Computed values

compound	symmetry	system	functional	third- to second-order force ratio F3/F2 in percent at classical thermal displacements	four-phonon percentage of the total scattering rate of heat-carrying phonons	wave-like tunneling share of κL in percent
gallium vanadium molybdenum oxide (Ga2VMoO6)	C2/c	temp. 600 K	r2SCAN+U	22	14	10
magnesium cobalt chromium sulfide (Mg2Co3CrS8)	R-3m	temp. 600 K	r2SCAN	21	7	4